{"formula": "near-interface V_O–Cl complex for SiO₂ on Si₀.₇₅Ge₀.₂₅(001) pseudomorphically strained to Si", "case": "in the Si₀.₇₅Ge₀.₂₅, 0.3 Å away from interface 1", "xc": "TASK", "remark": "one site in one model; the same calculation in HSE06 missed its lab check", "defect transition level (+1/-1) above EV of Si₀.₇₅Ge₀.₂₅ [eV]": 0.47}
{"formula": "(100)-oriented TiN with a clean surface", "case": "etch step CH3Cl(g) → CH3 (on 1 Ti) + Cl (on 1 Ti) (CH3Cl breaking its C-Cl bond), 1.16 nm² supercell", "xc": "r2SCAN+rVV10", "remark": "not checked against measurements; its electronic state is in doubt", "activation energy Ea, referenced to the adsorbed state [eV]": 0.41, "ETS relative to the separated reactants [eV]": -0.15, "energy barrier for the back reaction [eV]": 2.10, "overall activation barrier (maximum energy increase from any state to a subsequent one) [eV]": 0.41}
{"formula": "initially bare tetragonal SrTiO3(001), SrO-ended, after adsorbing 14.9 HCl per nm²", "case": "1.21 nm² cell", "xc": "r2SCAN+rVV10", "remark": "a lower structure may exist; a rebuilt layer, which a real surface needn't reach", "⟨q_Bader⟩, added H, CN_O = 1 [e]": 0.62, "mean H-O bond distance for added H coordinated to 1 O [Å]": 0.987}
{"formula": "Si-I", "case": "substitutional Ga dopant adjacent to a substitutional Pt dopant, charge 0, spin 1/2, about Cs symmetry, nucleus: Si with 3 Si at 2.34 to 2.36 Å and 1 Pt at 2.35 Å, 2.35 Å from the atom with the most spin", "xc": "hybrid DFT (HSE06)", "remark": "the isotropic part lacks core polarization", "smallest-magnitude principal value of the ²⁹Si hyperfine tensor [MHz]": -57.1, "²⁹Si principal hyperfine coupling constant (intermediate in magnitude) [MHz]": -58.0, "²⁹Si principal hyperfine coupling constant of largest magnitude [MHz]": -135}